Computed values

h-BN-like AlN with 4.17% B substitution on the cation sublattice, layers constrained to be planar, in-plane cell vectors of the wurtzite phase's (0001) plane scaled by -3% biaxial strain, one special quasi-random Al₄₆B₂N₄₈ cell
functional: r²SCAN+rVV10
remark: not checked against measurements
lattice constant a: 2.990 Å
lattice constant c: 4.786 Å

OH-terminated amorphous HfO₂ (6.7 OH nm⁻²), reaction O-[C5H13O2Si]* + HfCp(NMe2)3 → O-Hf(C5H5)(NMe2)2* + [C5H13O2Si]NMe2* (HfCp(NMe2)3 = (cyclopentadienyl)tris(dimethylamido)hafnium) at a full inhibitor layer of trimethoxy(propyl)silane (bound by Si(nPr)(OMe)3 + H* → SiC5H13O2* + CH4O; 2.5 per nm²), less one molecule per cell,, surface cell area 1.19 nm²
functional: optB88-vdW//r²SCAN+rVV10
remark: not checked against measurements; a higher saddle may lie on the way; an unconfirmed saddle; one patch of a glass that a learned potential made
transition-state energy (relative to the separated reactants): 0.74 eV
activation barrier (from the adsorbed state): 2.07 eV